## Al₃FeO₈Sr₂ [P2₁]
r2SCAN+U results
shortest Al–O bond length: 1.75 angstrom
shortest Fe–O bond length: 1.86 angstrom
shortest Sr–O bond length: 2.51 angstrom

## Al₃H₃O₁₀Si₂ [P-1]
r2SCAN meta-GGA results
me* at 9° from c: 0.42 m_e
electron effective mass at 18° from [110]: 0.43 m_e
electron effective mass at 25° from [1−10]: 0.45 m_e

## TmIrSn [P-62m]
r2SCAN meta-GGA results
ε2 at 0.5 eV excluding the intraband (Drude) term: 58
ε2 at 0.75 eV excluding the intraband (Drude) term: 26
ε2 at 1 eV excluding the intraband (Drude) term: 16
ε2 at 1.25 eV excluding the intraband (Drude) term: 15
ε2 at 1.5 eV excluding the intraband (Drude) term: 15
ε2 at 2 eV excluding the intraband (Drude) term: 11

## SrLaAuSe2S [Cmcm]
r2SCAN+rVV10 results
mean atoms-in-molecules (AIM) basin volume for Sr: 19.4 Å3
mean atoms-in-molecules (AIM) basin volume for La: 20.7 Å3
mean atoms-in-molecules (AIM) basin volume for Au: 23.6 Å3
mean atoms-in-molecules (AIM) basin volume for Se: 32.2 Å3
mean atoms-in-molecules (AIM) basin volume for S: 25.7 Å3

## Fe4Rh4Pd5 [I4/m]
r2SCAN meta-GGA results
density of electronic states at εF: 0.67 per eV per atom

## Cl₈Cu₂Mg₃ [C2/m]
r2SCAN+rVV10 results
me*[010]: 0.37 m_e
me* at 7° from c: 0.47 m_e
me* at 7° from the (100) plane normal: 0.66 m_e

## Br₆Cs₂H₂Hg [C2/m]
r2SCAN+rVV10 results
shortest H–Br bond length: 1.45 angstrom
shortest Hg–Br bond length: 2.71 angstrom
shortest Cs–Br bond length: 3.74 angstrom

## yttrium hexacyanocobaltate [P6₃/mmc]
r2SCAN meta-GGA results
formation energy from the elements: -0.1 eV per atom